Computed values

Within r2SCAN+rVV10, CsPCl6 [R-3m] is found to have a cesium 5p occupation number per atom of 6.0, a Cs 5p-band center vs. VBM (occupied states) of -6.40 eV, a phosphorus 3p occupation number per atom of 2.6, a chlorine 3p occupation number per atom of 5.3 and a Cl 3p-band center vs. VBM (occupied states) of -1.99 eV. YZn2Al3 [C2/m] was studied in DFT (r2SCAN), where its yttrium 4d occupation number per atom equals 2.6, its normalized first moment of the occupied Y 4d projected density of states about EF equals -2.31 eV, its zinc 3d occupation number per atom equals 9.9, its normalized first moment of the occupied Zn 3d projected density of states about EF equals -7.83 eV, its aluminum 3p occupation number per atom equals 2.5 and its normalized first moment of the occupied Al 3p projected density of states about EF equals -3.70 eV. Cu6FeSnS8 [F-43m] was studied in DFT (r2SCAN), where its tin 5p occupation number per atom equals 2.0, its sulfur 3p occupation number per atom equals 4.8 and its normalized first moment of the occupied S 3p projected density of states about EF equals -3.71 eV. NaGaCr2O8 [C2/m] was studied in DFT (r2SCAN), where its gallium 4s occupation number per atom equals 0.4, its Ga 4s-band center vs. VBM (occupied states) equals -6.31 eV, its gallium 4p occupation number per atom equals 0.7, its Ga 4p-band center vs. VBM (occupied states) equals -4.39 eV, its chromium 3d occupation number per atom equals 3.9 and its Cr 3d-band center vs. VBM (occupied states) equals -3.75 eV. Within DFT (r2SCAN), GdTi6Sn4 [R-3m] is found to have a tin 5s occupation number per atom of 1.4, a normalized first moment of the occupied Sn 5s projected density of states about EF of -7.89 eV, a tin 5p occupation number per atom of 3.1 and a normalized first moment of the occupied Sn 5p projected density of states about EF of -2.74 eV. La3Ni4As4 [Immm] was studied in DFT (r2SCAN), where its lanthanum 5d occupation number per atom equals 2.2, its lanthanum 4f occupation number per atom equals 0.2, its normalized first moment of the occupied La 4f projected density of states about EF equals -1.98 eV, its nickel 3d occupation number per atom equals 8.9, its normalized first moment of the occupied Ni 3d projected density of states about EF equals -1.83 eV and its arsenic 4s occupation number per atom equals 1.5. Within DFT (r2SCAN), NaFeN [P2_1/c] is found to have an iron 3d occupation number per atom of 6.4, a Fe 3d-band center vs. VBM (occupied states) of -2.83 eV, a nitrogen 2p occupation number per atom of 4.5 and a N 2p-band center vs. VBM (occupied states) of -3.93 eV. Zr3Zn4 [I4/mmm] was studied in DFT (r2SCAN), where its zirconium 4d occupation number per atom equals 3.4, its normalized first moment of the occupied Zr 4d projected density of states about EF equals -1.52 eV, its zinc 3d occupation number per atom equals 10 and its normalized first moment of the occupied Zn 3d projected density of states about EF equals -7.50 eV. Within DFT (r2SCAN), ordered Mg0.5Zn0.5Ga2 [P-1] is found to have a zinc 3d occupation number per atom of 9.9, a normalized first moment of the occupied Zn 3d projected density of states about EF of -7.92 eV, a gallium 4s occupation number per atom of 1.2, a normalized first moment of the occupied Ga 4s projected density of states about EF of -6.39 eV, a gallium 4p occupation number per atom of 2.4 and a normalized first moment of the occupied Ga 4p projected density of states about EF of -3.70 eV. Ba2SrAs2 [P2_1/c] was studied in r2SCAN+rVV10, where its barium 5p occupation number per atom equals 6.0, its Ba 5p-band center vs. VBM (occupied states) equals -13.17 eV, its arsenic 4s occupation number per atom equals 1.8, its As 4s-band center vs. VBM (occupied states) equals -8.76 eV, its arsenic 4p occupation number per atom equals 5.0 and its As 4p-band center vs. VBM (occupied states) equals -0.75 eV. C9H10HoNO9 [P-1] was studied in r2SCAN+rVV10, where its carbon 2p occupation number per atom equals 2.4, its C 2p-band center vs. VBM (occupied states) equals -5.45 eV, its oxygen 2p occupation number per atom equals 4.7 and its O 2p-band center vs. VBM (occupied states) equals -3.91 eV. Within DFT (r2SCAN), Rh2Pt9Cu [P4/mmm] is found to have a rhodium 4d occupation number per atom of 8.2, a normalized first moment of the occupied Rh 4d projected density of states about EF of -2.70 eV, a platinum 5d occupation number per atom of 8.9, a normalized first moment of the occupied Pt 5d projected density of states about EF of -3.56 eV, a copper 3d occupation number per atom of 9.7 and a normalized first moment of the occupied Cu 3d projected density of states about EF of -2.20 eV.